Calculated properties

TaNiSi (space group R-3m), point defect Ge_Si, sublattice concentration 1/8 by HSE12 -> DOS within ~0.4 eV of EF 0.333 states/eV per atom
V3RhAu (space group I4mm), point defect Mn_Rh, sublattice concentration 1/5 by PBEsol -> DOS within ~0.4 eV of EF 0.941 states/eV per atom, spin polarization around the Fermi energy -2.41 %, total spin moment per cell 1.56 Bohr magnetons, highest spin magnetic moment among all atomic sites 1.423 Bohr magnetons
TiRh2Al8 (space group Immm), point defect v_Rh[0], supercell size: 33 atoms by HSE06 -> DOS within ~0.4 eV of EF 0.273 states/eV per atom
RuPtAl2 (space group P4/mmm), point defect Pt_Al[0], supercell size: 32 atoms by r2SCAN -> DOS within ~0.4 eV of EF 0.224 states/eV per atom
Mo3P (space group I-42m), point defect Se_P, x_Se = 12.5% by r2SCAN -> DOS within ~0.4 eV of EF 0.679 states/eV per atom
Ca2RuPt3Si4 (space group P-4m2) by HSE06 -> DOS within ~0.4 eV of EF 0.299 states/eV per atom
Sr2IrAuIn4 (space group Amm2), point defect v_Ir[0], supercell size: 32 atoms by optB88-vdW -> DOS within ~0.4 eV of EF 0.480 states/eV per atom
RuRh2Co2Al5 (space group P2/m) by PBEsol -> DOS within ~0.4 eV of EF 0.291 states/eV per atom, enthalpy of mixing ΔH_mix from the P2/m end members Ru3Co2Al5 and Rh3Co2Al5 -21.59 meV atom⁻¹
CePt2 (space group Fd-3m), La substituting for Ce, 25% La by PBEsol+SOC -> DOS within ~0.4 eV of EF 2.117 states/eV per atom, total spin moment per cell 1.444 Bohr magnetons, highest spin magnetic moment among all atomic sites 0.497 Bohr magnetons, magnitude of the largest atomic orbital magnetic moment 0.358 Bohr magnetons
Sc2Pt3Al (space group R-3m), point defect O_i[0], supercell size: 24 atoms by HSE06 -> DOS within ~0.4 eV of EF 0.323 states/eV per atom
Sr6ZnBi2 (space group P31m) by r2SCAN -> DOS within ~0.4 eV of EF 0.671 states/eV per atom
YbH2O2Cl (space group P21/m), F substituting for Cl, 1 in 4 by r2SCAN -> DOS within ~0.4 eV of EF 2.021 states/eV per atom
TiMoNi2Al4 (space group Pmm2), neutral Al vacancy (next to 4 Al, 2 Mo, 6 Ni and 2 Ti), 32-atom cell by PBEsol -> DOS within ~0.4 eV of EF 0.679 states/eV per atom
PdAuBi4 (space group P21/c) by HSE06 -> DOS within ~0.4 eV of EF 0.417 states/eV per atom
MgScPd4Ga2 (space group R-3m), neutral Sc-on-Pd antisite (next to 4 Ga, 3 Mg and 1 Sc), 32-atom cell by HSE03 -> DOS within ~0.4 eV of EF 0.401 states/eV per atom
ZnNi2Se4 (space group I41/amd), Ga substituting for Zn, 1 in 4 by HSE06 -> DOS within ~0.4 eV of EF 0.512 states/eV per atom
Pt2Cu5Zn (space group Pbam), point defect Zn_Cu[0] (site 3 of 3), supercell size: 32 atoms by HSE06 -> DOS within ~0.4 eV of EF 0.164 states/eV per atom
YNi3AlB (space group P6/mmm), neutral Al-on-Y antisite (next to 6 B, 12 Ni and 2 Y), 36-atom cell by BEEF-vdW -> DOS within ~0.4 eV of EF 0.585 states/eV per atom
Ag2SnSb (space group P21/m), point defect Sn_Ag[0] (site 2 of 2), supercell size: 32 atoms by LDA -> DOS within ~0.4 eV of EF 0.383 states/eV per atom
Zr2AgIn (space group I4/mmm) by PBEsol -> DOS within ~0.4 eV of EF 0.921 states/eV per atom
TiAgAl2 (space group P4/mmm) by SCAN -> DOS within ~0.4 eV of EF 0.462 states/eV per atom
PtPd14Bi (space group Amm2), point defect v_Pd[0] (site 6 of 7), supercell size: 32 atoms by r2SCAN+SOC -> DOS within ~0.4 eV of EF 1.410 states/eV per atom
Ag2Zn2Sn (space group P4/mbm) by r2SCAN -> DOS within ~0.4 eV of EF 0.292 states/eV per atom
Y3Pd3Si2Ge (space group P-62m) by LDA -> DOS within ~0.4 eV of EF 0.546 states/eV per atom